DFT results

ferroelectric orthorhombic ZrO₂, point defect P_Zr by HSE06 hybrid DFT -> nearest-neighbor P-O distance (charge state +1) 1.54 angstrom, phosphorus displacement from the lattice site in the +1 charge state 0.79 angstrom, nearest-neighbor P-O distance (charge state -1) 1.64 angstrom, phosphorus displacement from the lattice site in the -1 charge state 0.61 angstrom